Se_In defect in a free-standing InSe monolayer by r²SCAN+rVV10 + SOC (remark: such values missed their lab check) → charge-state transition level (+/2+) referenced to the VBM -0.58 eV, charge-state transition level (+/2+) under the CBM 2.62 eV, CTL (+2/+1) w.r.t. vacuum -6.82 eV, charge-state transition level (0/+) referenced to the VBM 0.28 eV, charge-state transition level (0/+) under the CBM 1.77 eV, CTL (+1/0) w.r.t. vacuum -5.96 eV
Si, complex of substitutional As and substitutional C (As_Si–C_Si), ground-state configuration in each charge state by DD-r²SCAN (remark: the pair may not be bound) → charge-state transition level (0/+) referenced to the VBM 0.50 eV, ∂(ε(+1/0) − E_VBM)/∂P 32 meV/GPa, pressure coefficient of the energy separation from the (+1/0) level up to the CBM -49 meV/GPa
sinoite (Si2ON2), Ir dopant on a Si site (Ir_Si) by G0W0@r²SCAN + r²SCAN relaxation energies (remark: spin-orbit coupling matters here, and is left out; less sure for a partly filled d or f shell; a charge may not be stable; the carriers may be the host's own; the host's gap may be too narrow; not converged with the cell's size; not checked against measurements) → charge-state transition level (+/2+) referenced to the VBM 0.54 eV
zincblende GeSi in F-43m, O dopant on a Ge site (O_Ge) by r²SCAN with HSE06 band edges (remark: a less sure level) → charge-state transition level (-/0) referenced to the VBM 0.61 eV, charge-state transition level (-/0) under the CBM 0.48 eV
V_S defect in a suspended 1T-PtS2 monolayer by HSE06 (remark: the defect holds the carrier little better than the perfect sheet does; such values missed their lab check) → charge-state transition level (2-/-) referenced to the VBM 3.09 eV, charge-state transition level (2-/-) under the CBM -0.40 eV, CTL (-1/-2) w.r.t. vacuum -3.93 eV
Br adatom on a freestanding 2H-MoS2 monolayer by HSE06 (remark: such values missed their lab check) → charge-state transition level (0/+) referenced to the VBM 0.38 eV, charge-state transition level (0/+) under the CBM 1.84 eV, CTL (+1/0) w.r.t. vacuum -5.99 eV, charge-state transition level (-/0) referenced to the VBM 1.61 eV, charge-state transition level (-/0) under the CBM 0.62 eV, CTL (0/-1) w.r.t. vacuum -4.77 eV
alpha-quartz SiO2, Os dopant on a Si site (Os_Si), total spin moment of 0 μB in the 0 charge state and 1 μB in the -1 charge state, with a metastable structure in the -1 charge state by r2SCAN (remark: the spin is unsure; a lower electronic state was found; this method missed its lab check) → charge-state transition level (-/0) referenced to the VBM 4.33 eV, charge-state transition level (-/0) under the CBM 2.27 eV
4H-SiC in P63mc, Ir dopant on a Si site (Ir_Si), Si(h) site, total magnetization 1 μ_B (q = 0) and 2 μ_B (q = -1) by DD-r²SCAN → charge-state transition level (-/0) referenced to the VBM 2.46 eV, charge-state transition level (-/0) under the CBM 1.05 eV
InGaZnO4 in P2/m, complex of a F dopant on an O site and a Li dopant on a Zn site (F_O–Li_Zn), ordered cation arrangement, most stable geometry at each charge q by DD-r²SCAN (remark: not checked against measurements) → charge-state transition level (+/2+) referenced to the VBM 0.67 eV, ∂(ε(+2/+1) − E_VBM)/∂P -28 meV/GPa, pressure coefficient of the energy separation from the (+2/+1) level up to the CBM 51 meV/GPa
extra cobalt atom in porous organosilicate glass (SiCOH) with a 2:3 methyl-to-Si ratio, energetically preferred site of each cell, arithmetic mean over cells by PBEsol on r²SCAN geometries (remark: not checked against measurements; the glass is a bond-switching model; this method may prefer other sites) → charge-state transition level (0/+) referenced to the VBM 3.34 eV, charge-state transition level (-/0) referenced to the VBM 4.68 eV
ferroelectric LiNbO3 in R3c, Y dopant on a Nb site (Y_Nb) by r²SCAN with HSE06 band edges + a polaron self-interaction correction (remark: less sure for a partly filled d or f shell; the host's gap is unsure; the carriers probably lie mostly on the host's atoms) → charge-state transition level (-/2+) referenced to the VBM 1.31 eV, charge-state transition level (-/2+) under the CBM 3.72 eV, charge-state transition level (2-/-) referenced to the VBM 1.31 eV, charge-state transition level (2-/-) under the CBM 3.72 eV
free-standing 2H-WS2 monolayer with Ge at the W site by r²SCAN+rVV10 + SOC (remark: such values missed their lab check) → charge-state transition level (0/+) referenced to the VBM -0.13 eV, charge-state transition level (0/+) under the CBM 1.84 eV, CTL (+1/0) w.r.t. vacuum -5.85 eV, charge-state transition level (-/0) referenced to the VBM 0.80 eV, charge-state transition level (-/0) under the CBM 0.91 eV, CTL (0/-1) w.r.t. vacuum -4.92 eV